Calculated properties

Task: estimate the HSE06 ΔSCF on r2SCAN+rVV10 geometries result for an Al atom (bonded to 3 C, and to O and Al of the surface) of intact adsorbed AlEt3 on clean (0001) face of Al₂O₃ in the alpha phase (adsorbed at a surface density of 0.73 × 10¹⁴ per cm²) (remark: not checked against measurements; at best metastable, as a reacted form is lower).
Answer: core-level Al 2p3/2 binding-energy shift (relative to Al bonded to 3 C in gaseous AlEt3) -0.57 eV